Calculated properties

* Cu2InAlS4 in I-4, No. 82: HSE06 with spin-orbit coupling where it matters, averaged at 300 K, over all directions mean hole mass in HSE06 1.42 mₑ
* Be2GeSiP4 in I-4: HSE06 with spin-orbit coupling where it matters, averaged at 300 K, over all directions mean hole mass in HSE06 0.45 mₑ
* ZnIn2GeN4 in I-42m: HSE06 with spin-orbit coupling where it matters, averaged at 300 K, over all directions mean hole mass in HSE06 0.95 mₑ
* AgCuAl2Te4 in I-4, No. 82: HSE06 with spin-orbit coupling where it matters, averaged at 300 K, over all directions mean hole mass in HSE06 0.57 mₑ
* Mg4Te3Se in P-43m: HSE06 with spin-orbit coupling where it matters, averaged at 300 K, over all directions mean hole mass in HSE06 1.00 mₑ
* InSiSe3 in P-31m: HSE06 with spin-orbit coupling where it matters, averaged at 300 K, over all directions mean hole mass in HSE06 0.93 mₑ
* chalcopyrite AgGaTe2: HSE06 with spin-orbit coupling where it matters, averaged at 300 K, over all directions mean hole mass in HSE06 0.37 mₑ
* Dy2TeS2 in Immm, No. 71: HSE06 with spin-orbit coupling where it matters, averaged at 300 K, over all directions (remark: without spin-orbit coupling) mean hole mass in HSE06 0.55 mₑ